{"formula": "Co2Si", "sg": "Pnma", "case": "randomly placed Co atoms on Si sites, 12.0 per 100 lattice sites, or 36% of the Si sites, begun with parallel moments", "xc": "LDA on PBEsol geometries", "remark": "any ferromagnetism of this host is weak, and may not be real", "mean size of an atom's magnetic moment [μB]": 0.73, "largest size of an atom's magnetic moment [μB]": 1.64}